N3 Nb1 Ta1 Ti1 (#12) by DFT-PBE (remark: doubtful: it includes the strain energy of another functional's geometry) → E$_f$ -1.23 eV atom⁻¹
B2 N1 Sb1 (#12) by DFT-r2SCAN (remark: doubtful: it includes the strain energy of another functional's geometry) → E$_f$ 0.10 eV atom⁻¹
PtMn2 (Immm) by DFT (LDA) (remark: not the ground state; doubtful) → E$_f$ -0.06 eV atom⁻¹
C6 Ge1 Si5 (#156) by PET-OMAD-S (machine-learned potential) → E$_f$ -0.15 eV atom⁻¹
Sc2YN3 (Immm) by rVV10 (remark: doubtful: it includes the strain energy of another functional's geometry) → E$_f$ -1.92 eV atom⁻¹
Ge7 Sn1 (#8) by DFT-PBEsol → E$_f$ 0.05 eV atom⁻¹
Ge1 Si3 Sn2 (#44) by DFT-PBEsol → E$_f$ 0.11 eV atom⁻¹
Li3 Se2 Tl1 (#67) by PET-OMat-S (machine-learned potential) → E$_f$ -0.75 eV atom⁻¹